Computed values

Task: estimate the r²SCAN+rVV10 result for the reaction Et2S → C2H5S* + C2H5* (Et2S = diethyl sulfide) on clean (110) facet of W (supercell area of 1.13 nm²).
Answer: Bader atomic charge of the W atom taking part in the reaction, at the transition state 0.25 e, Bader atomic charge of the C atom taking part in the reaction, at the transition state -0.22 e and Bader atomic charge of the S atom taking part in the reaction, at the transition state -0.59 e